Calculated properties

[HSE06 + spin-orbit coupling] Ba3O6W (C2/m, no. 12), electron transport: maximum S²σ/τ at room temperature = 9.6 ×10¹⁰ W/(m K² s), maximum S²σ/τ at 600 K = 28 ×10¹⁰ W/(m K² s), maximum S²σ/τ at 900 K = 42 ×10¹⁰ W/(m K² s)
[r²SCAN] Ga4O9Sr3 (P-1, no. 2), calculated at 300 K: phonon thermal conductivity along the a axis = 1.9 W/(m K), LTC along the b-axis = 2.4 W/(m K), c-axis lattice thermal conductivity = 2.3 W/(m K)
[r²SCAN] Al8Cu4Y (I4/mmm, no. 139): Y root mean square displacement (1D RMSD) at 0 K = 0.037 Å, Cu root mean square displacement (1D RMSD) at 0 K = 0.044 Å, Al root mean square displacement (1D RMSD) at 0 K = 0.052 Å
[r2SCAN+U] AlFeIn2O6 (R3, no. 146), calculated at 600 K: median mean free path Λ of thermal energy carriers = 37 nm, median group velocity of heat-carrying phonons = 3.7 km s⁻¹, median heat-carrier lifetime = 9.6 ps
[r²SCAN] Ca2VO4Cl (Pbcm), at 300 K: phonon frequency at 50% of cumulative κ_lat (grain size 100 nm) = 79 cm^-1, phonon frequency at 90% of cumulative κ_lat (grain size 100 nm) = 294 cm^-1
[HSE06 + spin-orbit coupling] Mg2OsH6 (Fm-3m), holes (remark: The holes are so heavy that they may hop rather than move in bands, which the calculation assumes): Seebeck coefficient at room temperature and a carrier concentration of 1e+18 cm⁻³ = 796 uV/K, Seebeck coefficient at room temperature and a carrier concentration of 1e+19 cm⁻³ = 598 uV/K, Seebeck coefficient at room temperature and a carrier concentration of 1e+20 cm⁻³ = 401 uV/K, Seebeck coefficient at room temperature and a carrier concentration of 1e+21 cm⁻³ = 209 uV/K
[r²SCAN] Bi2Ge3O9 (P63/m): mean linear thermal expansivity at 1000 K = 5.9 ppm/K, mean linear thermal expansivity at 1300 K = 5.9 ppm/K
[r2SCAN+U] AlNiO4Zn (C2/c, no. 15), calculated at 300 K: phonon frequency at which cumulative κ_lat reaches 50% of the total = 87 cm^-1, phonon frequency at which cumulative κ_lat reaches 90% of the total = 232 cm^-1